Calculated properties

DFT (r2SCAN) predicts that hexagonal MnS8Ta4(0001) (P6_3/mmc) (Mn-terminated, with 4 S beneath and, on the other side, terminated by 4 S, with 4 Ta beneath) has a mean surface energy of 0.52 J/m² and a mean tensile surface stress averaged over directions of 0.0 N/m.
r2SCAN+rVV10 with HSE06 band edges predicts that tellurium-site manganese in orthorhombic O7SeTe2 (Pmn2_1) (in equilibrium with the phases into which the crystal would decompose) (remark: further charges may be stable) has a formation energy with Fermi level in mid gap of 1.21 eV.
r2SCAN+U gives monoclinic O2W(011) (P2_1/c) (O-terminated, with O and W4O4 beneath, from the bulk band edges) an electron affinity of 4.43 eV.
hybrid DFT (HSE06) predicts that orthorhombic Ca2O4V(010) (Pbam) (CaO-terminated, with O beneath, from the bulk band edges) has an ionization energy of 4.34 eV.
r2SCAN with HSE06 band edges predicts that Nd vacancy in NaNdTiO4 (P4/nmm) (remark: The perfect crystal gains by a distortion that a defect or a carrier set off in another calculation, so it is probably unstable at 0 K, and these numbers are for the undistorted form) has a unpaired electrons outside 4f shells (charge +3) of 0.00, a unpaired electrons outside 4f shells (charge +2) of 1, a unpaired electrons outside 4f shells (charge +1) of 0.00, a unpaired electrons outside 4f shells (charge 0) of 1, a unpaired electrons outside 4f shells (charge -1) of 0.00 and a unpaired electrons outside 4f shells (charge -3) of 0.00.
DFT (r2SCAN) predicts that a chemically disordered alloy of (Mg0.619Mn0.381)2Si (Fm-3m) has a volume of 19.6 Å³/atom.
r2SCAN+rVV10 with HSE06 band edges predicts that aluminum-site titanium in tetragonal AgAlSe4Si (I-4) (in the growth that favours it most) has a formation energy with Fermi level at valence band top (charge +1) of 0.09 eV, a formation energy with Fermi level at valence band top (charge 0) of 1.11 eV, a formation energy with Fermi level at valence band top (charge -1) of 3.21 eV and a formation energy with Fermi level at valence band top (charge -2) of 6.76 eV.
r2SCAN with HSE06 band edges gives Li vacancy in LiBa2ReN4 (P21/m) (in the growth that favours it most) (remark: further charges may be stable) a formation energy with Fermi level in mid gap of 0.97 eV.